First-principles data

Formula & Case & Method & Remark & Result \\
\hline
reaction Ti(N(CH3)2)2Cl2* → Ti(N(CH3)2)2Cl* + Cl* on Al-terminated Al3Ti(110) precovered with 17.1 Al per nm² & surface cell area 1.4 nm² & harmonic transition-state theory on rev-vdW-DF2 & this method missed its lab check on clean surfaces' barriers; may be too fast, as any rise to the separated fragments isn't counted & log10 k_fwd (s⁻¹) at 200 °C 9.7; log10 k_fwd (s⁻¹) at 300 °C 10.3; log10 k_fwd (s⁻¹) at 400 °C 10.8; log10 of the reaction probability per incident gas molecule at 300 °C -1.4 \\
reaction Rh(EtCp)* + H* → Rh* + EtCpH* on Rh(100) & EtCpH: 1-ethylcyclopentadiene & harmonic transition-state theory on r2SCAN+rVV10//rev-vdW-DF2 & the same calculation in rev-vdW-DF2 missed its lab check on barriers; the path may rise further; only an estimate, as no saddle converged & log10 of the forward rate constant in s⁻¹ at 200 °C, per site at unit coverages -9.5; log10 of the forward rate constant in s⁻¹ at 300 °C, per site at unit coverages -5.9; log10 of the forward rate constant in s⁻¹ at 400 °C, per site at unit coverages -3.3; common logarithm of the rate constant of the back reaction in s⁻¹ per site, at 300 °C and unit coverages 0.0 \\